Simulation summary

NbMoCN (No. 156), +1.5% uniaxial deformation along [0001], cell otherwise fixed / LDA / density of states within about 0.2 eV of the Fermi level: 0.372 states/eV per atom / mean Fermi velocity: 3.181 10⁵ m/s
InAu2Sb3 (Imm2) / PET-MAD-S 1.6 (machine-learned potential) / lowest optical phonon at the zone centre (negative if imaginary): 28.77 cm⁻¹
Pb₃Si₅ (No. 21) / r2SCAN / volume: 22.2 Å³/atom
ordered PbSi₁.₅Ge₂.₅ (No. 119) / r2SCAN / volume: 25.0 Å³/atom
ordered HfSi₁.₅Ge₀.₅C₂ (No. 160), -1.5% (0001) biaxial strain / rev-vdW-DF2 / lattice constant a: 3.144 Å / lattice constant c: 46.80 Å / density: 6.987 g/cm³ / mean distance to the nearest neighbour: 1.993 Å / shortest distance from Hf to its first shell of neighbours: 2.057 Å / longest distance from Hf to its first shell of neighbours: 2.263 Å
Co₃NiFe₄ (No. 229) / MACE-MPA-0 (machine-learned potential) / volume: 11.7 Å³/atom
La₂GeSiO₇ (No. 8) / PBEsol / volume: 15.2 Å³/atom
RhCo₃Ni₄Al₈ (No. 123), +0.75% [110]/[001] shear strain / r2SCAN / density of states within about 0.4 eV of the Fermi level: 0.498 states/eV per atom / energy relative to the unstrained cell: 0.290 meV/atom / shear stress: 1.059 GPa